Calculated properties

Q: What does CCSD(T)//ωB97X-D3(BJ) give for gaseous SnI4 (name: tin tetraiodide) (remark: not checked against measurements; probably a little low, as the bonds to iodine come out too short)?
A: The VEA is 1.71 eV and the E(neutral) − E(anion) at the anion's equilibrium geometry is 2.85 eV.